According to DFT (PBEsol), a (100) film of Ba-Al-Sn compound Ba3Al2Sn2 (~11 Å thick, outermost Al replaced by Cd) has a work function Φ of 3.18 eV.

At the PET-OMAD-S (machine-learned potential) level, Cs2KRbTe2Se4 [Cm, no. 8] shows a G_Hill of 10.60 GPa, a Young's modulus (Voigt–Reuss–Hill average) of 26.52 GPa, a highest zone-center phonon frequency of the computed cell of 202.8 1/cm, a ΔH_mix relative to Cs2KRbTe6 (Cm) and Cs2KRbSe6 (Cm) of -50.52 meV/atom, a νH of 0.251 and a polycrystalline longitudinal sound velocity of 2.622 km s⁻¹.